tetragonal Ga2NP (P-4m2) by PBEsol (remark: doubtful) → hole effective mass (harmonic mean over directions) 0.172 m_e